Computed values

| Crystal | Space group | Functional | Result |
|---|---|---|---|
| Zn4Ga | C2/m | DFT (r2SCAN) | bulk modulus 73 GPa |
| MoCr2Ge | Ama2 | DFT (r2SCAN) | bulk modulus 141 GPa |
| Sc2TaCo5B2 | P4/mbm | DFT (r2SCAN) | worst-axis resistivity scaling figure of merit ρ0 × λ 56.2 ×10⁻¹⁶ Ω m²; current spin polarization 22 % |
| tetragonal spinel lithium zinc niobate | P4322 | r2SCAN + SOC | bandgap (r2SCAN, SOC included) 3.42 eV |